Simulation summary

Calculations on substitutional Cu on the Ag site (CuAg) (next to 8 Ag and 4 Zn) in Ag$_{4}$Zn [C2/m] (site fraction 1/28) with N12 (remark: doubtful: it includes the strain energy of another functional's geometry) yield a ΔE$_{sub}$ of 0.2 eV.
Calculations on substitutional Si on the Sb site (SiSb) (site 1 of 3) in In$_{2}$Al$_{2}$PSb$_{3}$ [Pm] (site fraction 1/12) with PBEsol (remark: doubtful) yield a ΔE$_{sub}$ of 0.6 eV.
With PET-MAD-S 1.6 (machine-learned potential), we obtain for substitutional Mg on the Sc site (MgSc) in ScCo$_{3}$B$_{2}$ [P6/mmm] (site fraction 1/6) a ΔE$_{sub}$ of 1.6 eV.
With HSE06, we obtain for substitutional Bi on the Mg site (BiMg) in MgPbSe$_{2}$ [R3m] (site fraction 1/7) (remark: doubtful: it includes the strain energy of another functional's geometry) a ΔE$_{sub}$ of 2.6 eV.
Calculations on substitutional Au on the Rh site (AuRh) (site 1 of 2) in IrRh$_{3}$ [I4/mmm] (site fraction 1/24) with r2SCAN+rVV10 (remark: doubtful) yield a ΔE$_{sub}$ of 0.7 eV.
With PBEsol, we obtain for substitutional Cd on the Ag site (CdAg) in ScPt$_{2}$Ag [I4/mmm] (site fraction 1/8) a ΔE$_{sub}$ of -0.4 eV.
With r2SCAN, we obtain for V substituting for Pt (next to 3 Pt and 3 Te) in mitrofanovite Pt3Te4 [R-3m] (1 in 12) a ΔE$_{sub}$ of 0.5 eV.
With SevenNet-l3i5 (machine-learned potential), we obtain for substitutional Cd on the Mg site (CdMg) in Mg$_{3}$Pd$_{2}$Ag$_{3}$ [P$\bar{6}$2m] (site fraction 1/9) a ΔE$_{sub}$ of 0.5 eV.
With GAM, we obtain for substitutional Ga on the Pt site (GaPt) in fluorite-type platinum dialuminide [Fm$\bar{3}$m] (site fraction 1/16) (remark: doubtful) a ΔE$_{sub}$ of 1.6 eV.
Calculations on substitutional Ni on the In site (NiIn) in wurtzite indium(III) phosphide [P6$_{3}$mc] (site fraction 1/18) with LDA (remark: doubtful: it includes the strain energy of another functional's geometry) yield a ΔE$_{sub}$ of 1.5 eV.
Calculations on substitutional Zr on the In site (ZrIn) (site 2 of 2) in indium(III) antimonide-IV [Cmcm] (site fraction 1/12) with LDA (remark: doubtful: it includes the strain energy of another functional's geometry) yield a ΔE$_{sub}$ of -0.8 eV.
With HSE06, we obtain for substitutional Mg on the Al site (MgAl) (site 4 of 4) in Ga$_{4}$Al$_{4}$AsSb$_{7}$ [Cm] (site fraction 1/12) (remark: doubtful: it includes the strain energy of another functional's geometry) a ΔE$_{sub}$ of 0.6 eV.
With PBEsol, we obtain for Te substituting for P (site 2 of 4) in InAl7P4As4 [Pm] (1 in 16) (remark: doubtful) a ΔE$_{sub}$ of 1.4 eV.
With SevenNet-l3i5 (machine-learned potential), we obtain for substitutional Pb on the In site (PbIn) in TiAuIn$_{2}$ [P4/mmm] (site fraction 1/16) a ΔE$_{sub}$ of 0.5 eV.
Calculations on substitutional N on the O site (NO) (4-fold site) in Zr$_{3}$SiO$_{8}$ [I$\bar{4}$2m] (site fraction 1/32) with HSE06 yield a ΔE$_{sub}$ of 5.4 eV.
Calculations on Si substituting for Ga (next to 1 Au and 2 Ga) in Sc3Au2Ga4 [C2/m] (1 in 16) with BEEF-vdW (remark: doubtful: it includes the strain energy of another functional's geometry) yield a ΔE$_{sub}$ of 0.3 eV.
With PBEsol, we obtain for Li substituting for Zn (next to 2 Pd and 10 Zn) in PdZn8 [I4/mmm] (1 in 24) a ΔE$_{sub}$ of -0.7 eV.
With PBEsol, we obtain for substitutional Pb on the Mo site (PbMo) in powellite (calcium molybdate) (site fraction 1/8) a ΔE$_{sub}$ of 9.5 eV.
Calculations on As substituting for P (site 2 of 2) in LiTiP2O7 [P21] (1 in 8) with mBEEF (remark: doubtful: it includes the strain energy of another functional's geometry) yield a ΔE$_{sub}$ of 3.5 eV.
Calculations on substitutional Hg on the Na site (HgNa) in Na$_{2}$ZnSn$_{2}$S$_{6}$ [Fdd2] (site fraction 1/8) with r2SCAN yield a ΔE$_{sub}$ of 3.1 eV.
Calculations on substitutional Hf on the Ca site (HfCa) in α-ThSi2-type calcium disilicide (site fraction 1/10) with PBEsol yield a ΔE$_{sub}$ of 1.0 eV.
With AM05, we obtain for substitutional Sb on the Zn site (SbZn) in Sr$_{2}$ZnTeO$_{6}$ [C2/m] (site fraction 1/4) (remark: doubtful: it includes the strain energy of another functional's geometry) a ΔE$_{sub}$ of 2.0 eV.
With HSE06, we obtain for substitutional P on the B site (PB) in CrB$_{4}$ (chromium tetraboride) [Immm] (site fraction 1/24) (remark: doubtful: it includes the strain energy of another functional's geometry) a ΔE$_{sub}$ of 1.7 eV.
Calculations on substitutional Mn on the Mg site (MnMg) (next to 4 Ir, 4 Mg and 3 Si) in Mg$_{3}$Ir$_{2}$ZnSi$_{2}$ [P3m1] (site fraction 1/12) with HSE06 (remark: doubtful: it includes the strain energy of another functional's geometry) yield a ΔE$_{sub}$ of 0.3 eV.